DFT results

Na5Sb2H [P4mm]
functional: GGA-PBEsol
volume: 25.9 Å³/atom

cubic Zr$_3$Sn [Pm$\bar{3}$m, cubic]
functional: GGA-PBEsol
density: 7.58 g/cm³
states at Fermi level: 1.22 per eV per atom

hexagonal CsKSn$_2$P$_2$ [P6$_3$/mmc, hexagonal]
functional: r2SCAN with spin-orbit coupling
spin splitting at the valence edge in r2SCAN: 0.000 meV
Rashba coefficient of the valence edge in r2SCAN: 0.00 eV Å
spin splitting at the conduction edge in r2SCAN: 0.000 meV
Rashba coefficient of the conduction edge in r2SCAN: 0.00 eV Å
valley splitting of the valence edge in r2SCAN: 0.000 meV

hexagonal Y$_2$HS$_2$ [P6$_3$/mmc, hexagonal]
functional: r2SCAN+rVV10, from the optical spectrum
plasma energy of the free electrons: 3.43 eV

monoclinic Pb$_2$CdO$_2$I$_2$ [C2/m, monoclinic]
functional: rev-vdW-DF2
calculated band gap: 2.13 eV

tetragonal Sr$_3$PbSe$_4$ [I4/mmm, tetragonal]
functional: an optimally tuned hybrid (PBE-based)
tuned share of exact exchange at short range: 30.8 %
spread of the Wannier function that it's tuned on: 5.18 Å²

monoclinic SnGeOF$_2$ [C2/m, monoclinic]
functional: HSE
calculated least direct gap: 3.99 eV

cubic WReSb [F$\bar{4}$3m, cubic]
functional: r²SCAN
net magnetic moment: 0.00 μB/atom

tetragonal Mn$_2$ZnAs$_2$ [P$\bar{4}$m2, tetragonal]
functional: r2SCAN+rVV10
largest atomic moment: 3.93 μB
magnetisation: 0.00 T
lead of parallel spins over the best other order: -423 meV per magnetic atom

trigonal Li$_4$PtAg [P$\bar{3}$m1, trigonal]
functional: r²SCAN
volume: 14.5 Å³/atom

triclinic SbCl$_2$F [P$\bar{1}$, triclinic]
functional: r2SCAN+rVV10
formation energy: -1.55 eV/atom

tetragonal HfCo$_2$B$_2$ [I4/mmm, tetragonal]
functional: r²SCAN
density: 10.56 g/cm³
energy above competing phases: 14 meV/atom
cohesive energy: 6.27 eV/atom
states at Fermi level: 0.32 per eV per atom

Rb2K2BeP2 [R-3m]
functional: HSE
calculated band gap: 1.69 eV

tetragonal KCu$_6$S$_2$ [I4/mmm, tetragonal]
functional: r2SCAN+rVV10
net magnetic moment: 0.00 μB/atom

MgCdSn2P4 [Pc]
functional: r²SCAN
volume: 25.3 Å³/atom

Ca3AsBr3 [Pm-3m]
functional: r2SCAN+rVV10
calculated least direct gap: 1.95 eV

tetragonal germanium arsenide
functional: GGA-PBEsol
rise of the phonon-limited resistivity with temperature at 300 K: 0.36 % per K

orthorhombic ZnBe(CN$_2$)$_2$ [C222, orthorhombic]
functional: rev-vdW-DF2
net magnetic moment: 0.00 μB/atom

ZnSnSb2 [I-42d]
functional: r2SCAN+rVV10
calculated band gap: 0.21 eV
experimental value: band gap 0.4 eV (chalcopyrite, 298 K)

orthorhombic PbLa$_2$S$_4$ [Pnma, orthorhombic]
functional: r2SCAN+rVV10
net magnetic moment: 0.00 μB/atom

Li3MgN [P-3m1]
functional: r²SCAN
density: 1.30 g/cm³
energy above competing phases: 105 meV/atom
cohesive energy: 2.61 eV/atom
states at Fermi level: 0.19 per eV per atom

trigonal Ba$_2$ZrSi$_2$O$_8$ [P$\bar{3}$, trigonal]
functional: at 0 K, the Pockels tensor
largest clamped Pockels coefficient r: 0.00 pm/V
largest clamped n³r over the permittivity along the field: 0.00 pm/V
clamped n³r in the best direction: 0.0 pm/V

Na4Te3 [R-3m]
functional: r2SCAN+rVV10
calculated Kane energy of the transition across the least direct gap: 0.00 eV

tetragonal PdPtS$_2$ [P4$_2$/m, tetragonal]
functional: r²SCAN
volume: 17.4 Å³/atom